First-principles data

crystal, system, method, remark, log10 of an upper bound on the high-pressure rate constant in s⁻¹ at 200 °C, log10 of an upper bound on the high-pressure rate constant in s⁻¹ at 300 °C, log10 of an upper bound on the high-pressure rate constant in s⁻¹ at 400 °C
gas-phase reaction AsMe2(vinyl) → AsMe2 + vinyl, -, a collision-limit estimate on ωB97M(2)//PBE0-D3(BJ), not checked against measurements, -15.6, -9.6, -5.3
the gas-phase reaction InMe2(O2CH) → InMe2 + O2CH, -, a collision-limit estimate on ωB97M(2)//PBE0-D3(BJ), not checked against measurements, -31.4, -22.5, -16.3
gas-phase reaction MnCp(C2H4)(CO)2 → MnCp(C2H4)(CO) + CO, -, a collision-limit estimate on ωB97M-V//PBE0-D3(BJ), "not checked against measurements; unsure, as CCSD(T) disagrees", 5.1, 7.6, 9.3
the gas-phase reaction [CaEt2]2 → 2 CaEt2, -, a collision-limit estimate on PBE0-D3(BJ), not checked against measurements, -6.8, -2.2, 1.0
gas-phase reaction BiMe2(OMe) → BiMe2 + OMe, -, a collision-limit estimate on ωB97M(2)//PBE0-D3(BJ), not checked against measurements, -9.6, -4.7, -1.3
gas-phase reaction TiH4 → TiH3 + H, -, a collision-limit estimate on PBE0-D3(BJ), not checked against measurements, -7.0, -2.8, 0.1
gas-phase reaction ReCp(vtms)(CO)2 → ReCp(CO)2 + SiMe3(vinyl), vtms: vinyltrimethylsilane, a collision-limit estimate on PBE0-D3(BJ), not checked against measurements, -5.3, -0.8, 2.3
gas-phase reaction NbF4(NEt2) → NbF4 + NEt2, -, a collision-limit estimate on PBE0-D3(BJ), not checked against measurements, -12.1, -6.5, -2.6
gas-phase reaction TiHCl3 → TiCl3 + H, -, a collision-limit estimate on CCSD(T)//PBE0-D3(BJ), not checked against measurements, -7.9, -3.7, -0.7
the gas-phase reaction Mo(NtBu)2Et2 → Mo(NtBu)2Et + Et, -, a collision-limit estimate on ωB97M(2)//PBE0-D3(BJ), not checked against measurements, -9.3, -4.1, -0.5
gas-phase reaction ZrEt(OMe)3 → Zr(OMe)3 + Et, -, a collision-limit estimate on ωB97M-V//PBE0-D3(BJ), not checked against measurements, -10.5, -5.1, -1.4
gas-phase reaction SeMe(OH) → SeMe + OH, -, a collision-limit estimate on ωB97M(2)//PBE0-D3(BJ), not checked against measurements, -12.9, -7.7, -4.0